Calculated properties

When CdSe in P3221, #154 is calculated with r2SCAN+rVV10, the net spin moment is 0.00 μ_B/atom.
We ran r²SCAN on CdRhCe in Cmcm, #63 (remark: the magnetic order is undecided) and found that its net spin moment is 0.00 μ_B/atom.
When Ga7OsTa8F48 in P1 is calculated with r²SCAN (remark: the magnetic order is undecided), the net spin moment is 0.05 μ_B/atom.
When Re2WTi in Fm-3m, #225 is calculated with r²SCAN, the net spin moment is 0.00 μ_B/atom.
We ran r²SCAN on Zn2Pd3Er in P63/mmc, #194 (remark: 4f moments left out) and found that its net spin moment is 0.00 μ_B/atom.
We ran r²SCAN on GaCo5Ti2B2 in P4/mbm, #127 and found that its net spin moment is 0.15 μ_B/atom.
When NiBiSe in P213, #198 is calculated with r2SCAN+rVV10, the net spin moment is 0.00 μ_B/atom.
When Tb2SrSe4 in Pnma, #62 is calculated with HSE06 (remark: 4f moments left out), the net spin moment is 0.00 μ_B/atom.
We ran r²SCAN on SnPtSc in P-62c, #190 and found that its net spin moment is 0.00 μ_B/atom.
When MgCu2SiSe3S in Pmn21, #31 is calculated with r²SCAN, the net spin moment is 0.00 μ_B/atom.
When Hf7CrZn16O32 in C2/m, #12 is calculated with r2SCANh (remark: the magnetic order is undecided), the net spin moment is 0.04 μ_B/atom.
We ran HSEsol on CuZn2AlTe4 in I-42m and found that its net spin moment is 0.00 μ_B/atom.